Computed values

Crystal, Space group, Theory, Result, experimental value
ScRu3Ge, P-6, DFT-r2SCAN, theoretical density 9.05 g/cm3; energy relative to competing phases 115 meV/atom; E_coh 5.75 eV atom⁻¹; density of states at the Fermi energy 0.55 per eV per atom, -
scandium monosilicide (ScSi), #38, DFT-r2SCAN, theoretical density 3.16 g/cm3; energy relative to competing phases 131 meV/atom; E_coh 5.08 eV atom⁻¹; density of states at the Fermi energy 0.58 per eV per atom, ScSi (Cmcm): density 3.363 g/cm³ (X-ray)
In2Fe4NaSbO12, #51, r2SCANh, theoretical density 5.67 g/cm3; energy relative to competing phases 40 meV/atom, -
MnYC, #62, DFT-PBEsol, theoretical density 5.78 g/cm3; energy relative to competing phases 142 meV/atom; density of states at the Fermi energy 0.32 per eV per atom, -
SnCrF7, #20, r2SCAN+U+rVV10, theoretical density 4.79 g/cm3; energy relative to competing phases 38 meV/atom, -
phosphorus pentabromide (PBr5), #216, DFT-r2SCAN, theoretical density 1.58 g/cm3; energy relative to competing phases 28 meV/atom; E_coh 2.02 eV atom⁻¹, PBr5 (Pbcm): density 3.61 g/cm³
AlFe3Nb2, #194, DFT-r2SCAN, theoretical density 7.58 g/cm3; energy relative to competing phases -28 meV/atom; E_coh 5.28 eV atom⁻¹; density of states at the Fermi energy 0.86 per eV per atom, -
ZnGeN2, P-4m2, DFT-r2SCAN, theoretical density 6.11 g/cm3; E_coh 4.02 eV atom⁻¹, -